Simulation summary

r2SCAN+rVV10 gives In3Se2S2 [C2/m] an elongation of the equilibrium crystal shape of 1.23, a flatness of the minimum-surface-energy crystal shape of 1.26, a proportion of the equilibrium particle surface occupied by the dominant facet type of 16 %, a mean surface energy of the equilibrium morphology of 0.41 J/m2, a formation energy E_f of 5 nm NPs of -0.607 eV/atom and an equilibrium crystal shape (ECS) sphericity Ψ of 0.93.
the study of a defect (r2SCAN, against HSE06's band edges) gives interstitial Co in M-YTaO4 [C2/c] a defect formation energy E_f (E_F at midgap, most favorable chemical potentials) of 1.78 eV and a midgap interstitial formation energy E_form relative to the elemental phase of 1.78 eV.
r2SCAN+rVV10 gives MgIn2Se2S2 [R-3m] a V/N of 25.5 Å³ per atom.
DFT (r2SCAN) gives Zn at an interstitial site in In2Al4O9 [P-3c1] an insertion voltage V_ins (one Zn atom added) of -2.63 V, a partial atomic volume of a single added Zn atom of 32.6 Å^3 and a Δμ_tot of the cell upon incorporation of a single Zn atom of 0.00 μ_B.
DFT (r2SCAN) predicts that Ta5Pt [C2/m] has a bulk elastic modulus of 226 GPa.
DFT (r2SCAN) predicts that the Zr5Si2As2 (100) surface [Cmce] (remark: on (100), next to Zr) has a r2SCAN dissociative adsorption energy of NH3 (adjacent fragments) of -1.36 eV.
r2SCAN+rVV10 predicts that the LaSb (001) surface [P4/mmm] has a surface energy γ of 0.74 J/m2.
r2SCAN+rVV10 gives the Y4Se5S (001) surface [C2/m] a surface energy γ of 0.58 J/m2.